Simulation summary

HISS gives substitutional zinc on the magnesium site in rocksalt MgO (net spin 1 μB at charge +1 and 0 μB at charge 0) (remark: such values missed their lab check) a vertical photoluminescence energy for electron capture at charge +1 of 6.46 eV and an E_abs for hole photoemission to the valence band from q = +1 (vertical) of 1.35 eV.